DFT results

## wurtzite aluminium nitride, Ge–Si defect pair (Ge_Al–Si_Al), charge +1, spin 1/2, about Cs symmetry, nucleus: N with 1 Si at 1.72 Å, 2 Al at 1.89 Å and 1 Ge at 2.24 Å, 2.24 Å from the atom with the most spin
r2SCAN on HSE06 geometries results
remark: this charge is never the stable one
quadrupole coupling eQVzz/h of ¹⁴N: -0.83 MHz
net spin on the atom (in its Voronoi cell): 0.228 electrons

## wurtzite gallium mononitride, Co replacing Ga (Co_Ga), charge +1, spin 5/2, about C3v symmetry, nucleus: N with 1 Co at 1.91 Å and 3 Ga at 1.98 to 1.99 Å, 1.91 Å from the atom with the most spin, mean of 3 alike
r2SCAN on HSE06 geometries results
quadrupole coupling eQVzz/h of ¹⁴N: -0.08 MHz
net spin on the atom (in its Voronoi cell): 0.354 electrons

## boron nitride (F-43m), vanadium replacing B, charge 0, spin 1, about Td symmetry, nucleus: N with 3 B at 1.52 Å and 1 V at 1.83 Å, 1.83 Å from the atom with the most spin, mean of 4 alike
r2SCAN on HSE06 geometries results
quadrupole coupling eQVzz/h of ¹⁴N: -2.14 MHz
net spin on the atom (in its Voronoi cell): 0.019 electrons

## beta-trisilicon tetranitride (P63/m), Hg replacing Si (Hg_Si), charge 0, spin 1, about Cs symmetry, nucleus: N with 2 Si at 1.73 Å and 1 Hg at 2.16 Å, with the most spin
r2SCAN on HSE06 geometries results
quadrupole coupling eQVzz/h of ¹⁴N: 3.86 MHz
net spin on the atom (in its Voronoi cell): 0.685 electrons